compound; system; theory; remark; result
hydroxylated monoclinic HfO2(-111) with 2.3×10¹⁴ cm⁻² terminal and 2.3×10¹⁴ cm⁻² bridging OH groups; reaction O-H* + MoCl5 → O-MoCl4* + HCl (first ligand exchange), A = 1.31 nm² per surface cell; r2SCAN+rVV10; not checked against measurements; "reaction energy after desorption of the gaseous product, relative to the separated reactants -2.28 eV; energy of reaction from isolated reactants to adsorbed products, before any product desorbs -2.92 eV; ΔE_des of the gaseous product 0.64 eV"
reaction Zr(CH3O)(MeCp)2(CH3)* → Zr(CH3O)(MeCp)2(CH2)* + H* on Al-terminated D023-ZrAl3(110); -; RPBE//rev-vdW-DF2; this method puts whole depositions too far uphill; reaction energy with each species adsorbed separately -0.36 eV
(0001) surface of β-Si3N4 covered with NH2 (6.0 nm⁻²) and NH (6.0 nm⁻²); "reaction N-H* + N-Ta(NMe2)4* → (N)2Ta(NMe2)3* + HNMe2 (later ligand exchange; following N-H* + Ta(NMe2)5 → N-Ta(NMe2)4* + HNMe2; the grafted Ta is bonded to one NH of the surface), in-plane supercell area of 1.50 nm²"; rev-vdW-DF2//r2SCAN+rVV10; "not checked against measurements; may be largely strain"; "energy of the separated products relative to the initial state 0.87 eV; ΔE_rxn to the adsorbed products, prior to product desorption 0.62 eV; energy required to desorb the gaseous product 0.24 eV"
elementary step Mo(NH3)(PF3)3* → Mo(NH3)(PF3)2* + PF3* on the Mo/N termination of β-Mo2N(001); -; RPBE//rev-vdW-DF2; this method puts whole depositions too far uphill; reaction energy with each species adsorbed separately -0.02 eV
SiO2 (amorphous, OH coverage 4.1 nm⁻²); "reaction O-H* + O-Nb(NtBu)(NEt2)2* → (O)2Nb(NtBu)(NEt2)* + HNEt2 (later ligand exchange; following O-H* + Nb(NtBu)(NEt2)3 → O-Nb(NtBu)(NEt2)2* + HNEt2; the grafted Nb is bonded to one O of the surface), in-plane supercell area of 1.45 nm²"; RPBE//r2SCAN+rVV10; "not checked against measurements; may be largely strain; one patch of a glass that a learned potential made"; "energy of the separated products relative to the initial state -0.53 eV; ΔE_rxn to the adsorbed products, prior to product desorption -0.18 eV; energy required to desorb the gaseous product -0.34 eV"
reaction MoH(Cp)* → Mo(Cp)* + H* on Mo/Si-terminated tetragonal MoSi2(110); -; optB88-vdW//rev-vdW-DF2; this method puts whole depositions too far uphill; reaction energy with each species adsorbed separately 0.74 eV
cleavage of Si3H8* into SiH3SiH2SiH2* + H* on a tetragonal WSi2(112) slab terminated by Si and pre-covered by 4.8 CH3 per nm²; in-plane cell area 1.24 nm²; rev-vdW-DF2; not checked against measurements; reaction energy with each species adsorbed separately -0.01 eV
surface reaction CHCCHCCHO_ads → CHCCHCCH_ads + O_ads on single-crystal Rh(100); -; optB88-vdW//rev-vdW-DF2; not checked against measurements; reaction energy with each species adsorbed separately 0.25 eV
amorphous HfSiO4; reaction Si-O + HBr → Si-Br + H-O of one molecule with one Si-O bond, mean over 3 typical bonds; r2SCAN+rVV10; "this method missed its lab check on reaction energies; a learned potential made the glass; the search is unsure in glasses with a metal; many such bonds gave no path; at some sites the attacked bond doesn't fully break"; net reaction energy E_rxn (reference: molecule in vacuum and empty glass matrix, negative values favorable) 1.02 eV
amorphous Zr2Al2O7 network; reaction Zr-O + NH3 → Zr-NH2 + H-O of one molecule with one Zr-O bond, for a single typical 2.17 Å bond, target Zr 8-fold coordinated by O, leaving O attached to 1 Al and 2 Zr at 97° and 112° to the bond; r2SCAN+rVV10; "this method missed its lab check on reaction energies; a learned potential made the glass; other bonds change too; the search is unsure in glasses with a metal; the attacked bond doesn't fully break"; net reaction energy E_rxn (reference: molecule in vacuum and empty glass matrix, negative values favorable) 2.52 eV
H2_ads → 2 H_ads on Mo(110) (preadsorbed acac, 1.7 nm⁻²); 1.75 nm² cell, acac: acetylacetonate; rev-vdW-DF2; "not checked against measurements; the search may have missed a lower arrangement of the layer"; reaction energy with each species adsorbed separately -1.13 eV
the reaction SiI2N(CH3)2* → SiIN(CH3)2* + I* on Si/Ti-terminated C54-TiSi2(131) (axes a < b < c); -; r2SCAN+rVV10//rev-vdW-DF2; "not checked against measurements; an adsorbate has partly split; a bond is so stretched that an adsorbate may be little more than its pieces"; reaction energy with each species adsorbed separately -1.53 eV
splitting of surface-bound C2H6 into 2 surface-bound CH3 fragments on aluminum-terminated Ni2Al3(10-11); -; rev-vdW-DF2; not checked against measurements; reaction energy with each species adsorbed separately -0.83 eV
rutile TiO2(110) slab chlorinated to 2.6 terminal Cl and 2.6 bridging Cl per square nanometer; etch step *TiCl2 + HF(g) → *TiCl2-F + H (on 1 O), where F is shared with Ti (HF splitting its H-F bond), initial-state bond distances from one Ti at the site: 1.83, 1.84, 1.96 and 2.01 Å to O, 2.47 and 2.50 Å to Cl, surface cell of 1.15 nm²; RPBE//r2SCAN+rVV10; "not checked against measurements; includes the strain of a crowded layer; other bonds change too; sensitive to the slab's thickness; the product isn't quite the equation's"; ΔE from the separated reactants to the product -0.09 eV
adsorbed CH3OH splitting into adsorbed CH3 and OH on Ir(111) predosed with 1.9 (Cp) per nm²; in-plane cell area 1.61 nm²; r2SCAN+rVV10//rev-vdW-DF2; "not checked against measurements; the layer has a lower arrangement that the search missed"; reaction energy with each species adsorbed separately -0.38 eV
bare Ta(110); "reaction C5H5* + H* → CpH (ligand's removal by adsorbed hydrogen; following CpH → C5H5* + H*), 1.23 nm² cell"; r2SCAN+rVV10; not checked against measurements; "E_rxn to fully separated products 4.57 eV; reaction energy with products still adsorbed 1.02 eV; ΔE_des of the gaseous product 3.55 eV"
amorphous GeSe2; reaction Se-Se + HBr → Se-Br + H-Se of one molecule with one Se-Se bond, mean over 3 typical bonds; rev-vdW-DF2 on r2SCAN+rVV10 geometries; "the same calculation in r2SCAN+rVV10 missed its lab check on reaction energies; a learned potential made the glass; many such bonds gave no path; at some sites the attacked bond doesn't fully break; at some sites it includes a lasting rearrangement of the glass"; net reaction energy E_rxn (reference: molecule in vacuum and empty glass matrix, negative values favorable) 0.12 eV
reaction Si3H8* + Cl* → SiH3SiH2SiH2* + HCl* on Si-terminated PtSi(011) (axes b < a < c) precovered with 6.3 Cl per nm²; in-plane cell area 1.58 nm²; optB88-vdW//rev-vdW-DF2; "not checked against measurements; the layer rearranges into a higher form than its reference, and a lower one may exist"; reaction energy with each species adsorbed separately 0.52 eV
cleavage of SiH2Cl2* into SiHCl2* and H* on CoSi(100) with Co/Si termination and 1.9 preadsorbed EtCp per nm²; in-plane cell area 1.56 nm²; optB88-vdW//rev-vdW-DF2; "not checked against measurements; it may split as it lands"; reaction energy with each species adsorbed separately 0.26 eV
Si42C10O64 model of amorphous silicon oxycarbide containing 9 at.% carbon and no hydrogen; reaction Si-C + HBr → Si-Br + H-C of one molecule with one Si-C bond, averaged over 3 representative bonds; r2SCAN on r2SCAN+rVV10 geometries; "the same calculation in r2SCAN+rVV10 missed its lab check on reaction energies; the glass is a bond-switching model"; net reaction energy E_rxn (reference: molecule in vacuum and empty glass matrix, negative values favorable) 1.49 eV
CH3C(O)CHC(CH2)O(ads) → CH3C(O)CHCCH2(ads) + O(ads) on Si-terminated IrSi(011), axes b < a < c, at an Si precoverage of 15.3 nm⁻²; in-plane cell area 1.57 nm²; rev-vdW-DF2; "not checked against measurements; the surface itself rearranges; an adsorbed state may be short-lived; the layer is metastable"; reaction energy with each species adsorbed separately -0.96 eV
reaction AlH* → Al* + H* on Al/Cu-terminated θ-CuAl2(101); -; optB88-vdW//rev-vdW-DF2; this method puts whole depositions too far uphill; reaction energy with each species adsorbed separately -0.25 eV
hydrogenated amorphous silicon carbide (a-SiC:H, 42 at.% H, Si40C44H60 cell); reaction Si-C + HCl → Si-Cl + H-C of one molecule with one Si-C bond, at a representative 1.88 Å Si–C bond, with the attacked Si coordinated by 4 C, and the leaving C by 2 H and 2 Si at 107°, 108° and 111° to that bond; PBE0-D3(BJ) on r2SCAN+rVV10 geometries; "the same calculation in r2SCAN+rVV10 missed its lab check on reaction energies; the glass is a bond-switching model"; net reaction energy E_rxn (reference: molecule in vacuum and empty glass matrix, negative values favorable) 1.00 eV
H-terminated Ge(100)-(2×1) (one H per dimer atom); "etch step (*Ge)GeCl3 → *GeCl + GeCl2(g) (GeCl2 leaving; once the site has reacted with 2 HCl), simulation cell of 1.28 nm²"; HSE06-D3(BJ)//r2SCAN+rVV10 with a ωB97M-V cluster correction; "r2SCAN+rVV10 missed its lab check on desorption; may include the relief of strain in an etched pit"; "reaction energy (products separated) 1.09 eV; E_des of the gaseous product 0.58 eV"